Calculated properties

harmonic transition-state theory on optB88-vdW//rev-vdW-DF2 predicts that the cleavage of adsorbed IrO(chd) into surface-bound IrO and chd fragments on Ir(211) (chd: 1,3-cyclohexadiene) (remark: the same calculation in rev-vdW-DF2 missed its lab check on barriers; an adsorbate's ring lies on the surface, and has nearly left its metal; DFT didn't follow the whole path) has a decadic logarithm of the forward rate coefficient in s⁻¹ at 200 °C of 11.8, a decadic logarithm of the forward rate coefficient in s⁻¹ at 300 °C of 12.0 and a decadic logarithm of the forward rate coefficient in s⁻¹ at 400 °C of 12.1.